With GGA-PBEsol, we obtain for the (11-20) surface plane of vanadium monosulfide (P-6m2, No. 187) (9.3 Å thick film) a mean nearest-neighbor separation of 2.326 Å, a distance between the top and bottom atomic planes of the slab of 8.163 Å and a shortest interatomic distance of 2.295 Å.
Calculations on a C atom occupying a B lattice site in B<sub>2</sub>GaMg<sub>2</sub>Rh<sub>5</sub> (P4/mbm, No. 127) (1 out of 8) with PET-MAD-S 1.6 (machine-learned potential) yield a substitutional energy of 2.0 eV.
With HSE, we obtain for a neutral Ir-on-Te antisite in IrAsTe (Pmn21) (24-atom cell) a theoretical largest energy gap near the Fermi level of 0.552 eV, a theoretical gap between the highest occupied and lowest unoccupied levels of 0.355 eV, a total magnetic moment per cell of 1 μ_B and a maximum spin magnetic moment on a single atom of 0.597 μ_B.
Calculations on the (11-20) surface of B4P3As (P3m1) (6.5 Å film) with HSE yield a valence band maximum below the vacuum level of 6.1 eV.
With MACE-MPA-0 (machine-learned potential), we obtain for CoCu8 (I4/mmm) a lowest Γ-point phonon frequency excluding acoustic modes (imaginary reported as negative) of 134.3 1/cm.
With r²SCAN, we obtain for AgCu<sub>2</sub>Hf<sub>2</sub>Pd (I4/mmm, No. 139) an electronic density of states near the Fermi level (within about 0.4 eV) of 0.356 states/eV per atom, a Hill shear modulus of 56.61 GPa, a Hill-averaged Young's modulus of 151.1 GPa, a highest phonon frequency at q = 0 for the cell used in the calculation of 195.4 1/cm, an enthalpy of mixing ΔH<sub>mix</sub> from the P4/mmm end members HfPdCu and HfAgCu of -21.63 meV per atom and a Poisson's ratio (Voigt–Reuss–Hill average) of 0.335.
Calculations on Br substituting for S (site 2 of 3) in Y3CuSiS7 (P63) (1 in 14) with LDA (remark: doubtful: it includes the strain energy of another functional's geometry) yield a substitutional energy of 1.5 eV.
With PBEsol+U, we obtain for the (100) surface plane of cesium uranate (I4/mmm, No. 139) (4.4 Å thick film) a specific surface energy of 0.5 J m⁻².
With LDA, we obtain for a Mg atom occupying an In lattice site (site 1 of 5) in GaIn<sub>5</sub>PSb<sub>5</sub> (Cm, No. 8) (1 out of 15) (remark: doubtful: it includes the strain energy of another functional's geometry) a substitutional energy of 0.0 eV.
With r2SCAN+SOC, we obtain for AuCu2Zn (I4/mmm) a volume per atom of 14 Å³ per atom.
With r²SCAN, we obtain for the (110) surface plane of AlMn<sub>2</sub>Mo (Fm-3m, No. 225) (4.1 Å thick film) (remark: doubtful) a theoretical bandgap energy of 0.0 eV.
Calculations on W substituting for Si in In2Si2O7 (C2/m) (25% W) with r²SCAN (remark: doubtful) yield a maximum spin magnetic moment on a single atom of 0.867 μ_B.
Calculations on the (001) surface of HfGe (Fm-3m) (5.4 Å film) with HSE (remark: doubtful) yield a vacuum work function of 4.5 eV.
With HSE, we obtain for a H atom occupying an O lattice site (next to 1 Si) in GeO<sub>8</sub>Si<sub>2</sub>Sn (P-4, No. 81) (1 out of 16) a theoretical largest energy gap near the Fermi level of 2.180 eV, a theoretical gap between the highest occupied and lowest unoccupied levels of 1.879 eV, a total magnetic moment per cell of 1 μ_B and a maximum spin magnetic moment on a single atom of 0.378 μ_B.
With r²SCAN, we obtain for an Au atom occupying a Co lattice site in Al<sub>8</sub>CoCuRu<sub>6</sub> (P4/mmm, No. 123) (1 out of 4) an electronic density of states near the Fermi level (within about 0.4 eV) of 0.518 states/eV per atom.
With HSE, we obtain for the (100) surface plane of CuO<sub>6</sub>RuSr<sub>2</sub> (I4/m, No. 87) (7.9 Å thick film) (remark: doubtful) a theoretical bandgap energy of 0.2 eV.
With TM, we obtain for an I atom occupying a Se lattice site (next to 6 Ge) in Ge<sub>5</sub>Se<sub>2</sub>Sn<sub>2</sub>Te<sub>5</sub> (Cm, No. 8) (1 out of 6) a theoretical largest energy gap near the Fermi level of 0.389 eV and a theoretical gap between the highest occupied and lowest unoccupied levels of 0.000 eV.
With r²SCAN, we obtain for a Rh atom occupying an Ag lattice site in α′-Ag<sub>3</sub>In (Pm-3m, No. 221) (1 out of 24) a substitutional energy of -0.3 eV.
With r2SCAN+SOC, we obtain for Zn substituting for Ag (site 4 of 5) in Ag5CuAl4 (Pm) (1 in 20) an electronic density of states near the Fermi level (within about 0.4 eV) of 0.242 states/eV per atom.
With PET-OMat-S (machine-learned potential), we obtain for Co<sub>6</sub>GeMn<sub>5</sub> (Immm, No. 71) an E<sub>form</sub> of -0.1 eV/atom.
Calculations on Ga<sub>6</sub>Mg<sub>5</sub>Zn (Immm, No. 71) with r2SCAN+SOC yield an electronic density of states near the Fermi level (within about 0.4 eV) of 0.316 states/eV per atom.
With MACE-MPA-0 (machine-learned potential), we obtain for In<sub>3</sub>Pd<sub>2</sub>PtU<sub>3</sub> (P-6, No. 174) a Hill shear modulus of 31.23 GPa, a Hill-averaged Young's modulus of 85.05 GPa, a highest phonon frequency at q = 0 for the cell used in the calculation of 187.0 1/cm, an enthalpy of mixing ΔH<sub>mix</sub> from the P-62m end members UPdIn and UPtIn of -16.93 meV per atom, a Poisson's ratio (Voigt–Reuss–Hill average) of 0.362 and a longitudinal sound speed in the polycrystalline material of 3.420 km/s.
Calculations on a neutral C interstitial defect in AgPd<sub>9</sub>Sn<sub>2</sub> (P4/mmm, No. 123) (periodic cell with 24 atoms) with r²SCAN yield a maximum change in position of a host atom of 0.180 Å.
Calculations on Bi substituting for S in SrCuSF (P4/nmm) (1 in 8) with HSE (remark: doubtful) yield a total magnetic moment per cell of 1 μ_B.